DFT results

| compound | functional | γ [mJ/(mol K²)] |
|---|---|---|
| MS2-lithium monoboride | PBEsol with the coupling to phonons | 1.11 |